Calculated properties

cubic CoRu3Si8 [#221]; DFT-PBE (remark: doubtful: it includes the strain energy of another functional's geometry); ΔE_mix vs. Fm-3m CoSi2 and Fm-3m RuSi2 -9.376 meV atom⁻¹